Simulation summary

ordered Al₀.₇₅In₀.₂₅As [P-43m], -0.5% [110] uniaxial strain / HSE06@PBE / computed minimum direct band gap: 1.878 eV
ZrTaNbN₃ [Amm2], -1.5% [100] uniaxial strain / PET-OMat-S (machine-learned potential) / E(ε) − E(0): 3.682 meV per atom / uniaxial stress (tension positive): -7.122 GPa
Sb₂S₂Te [I4/mmm], under an applied pressure of 6 GPa / r²SCAN / volume change: -8.953 %
Ta₂O₅ [Cmmm], under biaxial strain of +2% in the (100) plane, other dimensions fixed / PET-MAD-S 1.6 (machine-learned potential) / E(ε) − E(0): 18.37 meV per atom / half-trace of the in-plane stress tensor (compression negative): 10.20 GPa
Hf₂Zr₃NbN₆ [P3m1] / GGA-PBEsol / cell parameter a: 3.113 Å / c-axis length: 16.32 Å / theoretical density: 9.788 g/cc / ⟨d_NN⟩: 2.239 Å / minimum first-shell distance around Hf: 2.227 Å / longest Hf bond length in the first coordination shell: 2.283 Å
CaZnO2 [P3m1] / SevenNet-0 (machine-learned potential) / formation energy per atom: -2.10 eV per atom
Mg2PtPd [Fm-3m], -0.5% uniaxial strain along [111] / EAM (force field) / volume per atom: 17.7 Å3/atom
DyCeFe₂Si₂ [P4mm], under biaxial strain of +1% in the (001) plane, other dimensions fixed / GGA-PBEsol / computed band-gap energy: 0.00 eV